Computed values

r2SCAN + spin-orbit coupling run on SrGaAlS4 (P4/nbm), electron carriers finished: thermoelectric power at 900 K and a carrier density of 1e+18 cm⁻³ = -535 μV K⁻¹, thermoelectric power at 900 K and a carrier density of 1e+19 cm⁻³ = -339 μV K⁻¹, thermoelectric power at 900 K and a carrier density of 1e+20 cm⁻³ = -163 μV K⁻¹
HSE06 + spin-orbit coupling run on CuCd2GaTe4 (I-42m), hole transport finished: thermoelectric power at 900 K and a carrier density of 1e+18 cm⁻³ = 607 μV K⁻¹, thermoelectric power at 900 K and a carrier density of 1e+19 cm⁻³ = 412 μV K⁻¹, thermoelectric power at 900 K and a carrier density of 1e+20 cm⁻³ = 225 μV K⁻¹, thermoelectric power at 900 K and a carrier density of 1e+21 cm⁻³ = 86 μV K⁻¹
r2SCAN + spin-orbit coupling run on Sr6SeS5 (C2/m), electron carriers finished: thermoelectric power at 900 K and a carrier density of 1e+18 cm⁻³ = -637 μV K⁻¹, thermoelectric power at 900 K and a carrier density of 1e+19 cm⁻³ = -439 μV K⁻¹, thermoelectric power at 900 K and a carrier density of 1e+20 cm⁻³ = -246 μV K⁻¹, thermoelectric power at 900 K and a carrier density of 1e+21 cm⁻³ = -84 μV K⁻¹
HSE06 + spin-orbit coupling run on Ca3MgO4 (Cmmm), hole transport finished: thermoelectric power at 900 K and a carrier density of 1e+18 cm⁻³ = 800 μV K⁻¹, thermoelectric power at 900 K and a carrier density of 1e+19 cm⁻³ = 602 μV K⁻¹, thermoelectric power at 900 K and a carrier density of 1e+20 cm⁻³ = 405 μV K⁻¹, thermoelectric power at 900 K and a carrier density of 1e+21 cm⁻³ = 216 μV K⁻¹
HSE06 + spin-orbit coupling run on YbMg2Sb2 (P-3m1), holes finished: thermoelectric power at 900 K and a carrier density of 1e+18 cm⁻³ = -303 μV K⁻¹, thermoelectric power at 900 K and a carrier density of 1e+19 cm⁻³ = 292 μV K⁻¹, thermoelectric power at 900 K and a carrier density of 1e+20 cm⁻³ = 234 μV K⁻¹, thermoelectric power at 900 K and a carrier density of 1e+21 cm⁻³ = 116 μV K⁻¹
HSE06 + spin-orbit coupling run on BiN2F5 (Immm), electron carriers finished: thermoelectric power at 900 K and a carrier density of 1e+18 cm⁻³ = -706 μV K⁻¹, thermoelectric power at 900 K and a carrier density of 1e+19 cm⁻³ = -508 μV K⁻¹, thermoelectric power at 900 K and a carrier density of 1e+20 cm⁻³ = -312 μV K⁻¹, thermoelectric power at 900 K and a carrier density of 1e+21 cm⁻³ = -137 μV K⁻¹
r2SCAN + spin-orbit coupling run on Ga2Ge2O7 (C2/m), hole transport finished: thermoelectric power at 900 K and a carrier density of 1e+18 cm⁻³ = 862 μV K⁻¹, thermoelectric power at 900 K and a carrier density of 1e+19 cm⁻³ = 664 μV K⁻¹, thermoelectric power at 900 K and a carrier density of 1e+20 cm⁻³ = 466 μV K⁻¹, thermoelectric power at 900 K and a carrier density of 1e+21 cm⁻³ = 269 μV K⁻¹
r2SCAN + spin-orbit coupling run on (NH4)2NaGaF6 (Fm-3m), electron carriers finished: thermoelectric power at 900 K and a carrier density of 1e+18 cm⁻³ = -559 μV K⁻¹, thermoelectric power at 900 K and a carrier density of 1e+19 cm⁻³ = -362 μV K⁻¹, thermoelectric power at 900 K and a carrier density of 1e+20 cm⁻³ = -176 μV K⁻¹